With r²SCAN, we obtain for HfNbF₆ in Fm3̄m, #225 (+1% biaxial strain parallel to (111)) an a of 8.276 Å, a density ρ of 4.520 g cm⁻³, a ⟨dNN⟩ of 2.025 Å, a shortest F nearest-neighbour distance of 2.010 Å, a d_max from F to its first coordination shell of 2.128 Å and a strain along the (111) plane normal of -2.223 %.
Calculations on ScNiBi₂ in P4/nmm, #129 (at 1.5 GPa) with r²SCAN yield an a of 4.433 Å, a lattice constant c of 8.909 Å, a density ρ of 9.893 g cm⁻³, a ⟨dNN⟩ of 2.834 Å, a shortest Ni nearest-neighbour distance of 2.620 Å and a d_max from Ni to its first coordination shell of 3.135 Å.
With r²SCAN, we obtain for Ta₄W₅ in I4/mmm, #139 an a of 9.676 Å, a lattice constant c of 3.208 Å, a density ρ of 18.16 g cm⁻³ and a ⟨dNN⟩ of 2.758 Å.
Calculations on Pt₇Ni₅ in Pmm2, #25 (+1% biaxial strain parallel to (010)) with GGA-PBEsol yield an a of 2.722 Å, a b of 7.931 Å, a lattice constant c of 7.474 Å, a density ρ of 17.07 g cm⁻³, a ⟨dNN⟩ of 2.572 Å and a shortest Ni nearest-neighbour distance of 2.545 Å.